First-principles data

| compound | space group | functional | mean force-constant self-term for Cu [N/m] | mean force-constant self-term for Sn [N/m] | mean force-constant self-term for Te [N/m] |
|---|---|---|---|---|---|
| Cu2SnTe3 | Imm2 | r²SCAN+rVV10 | 70 | 133 | 119 |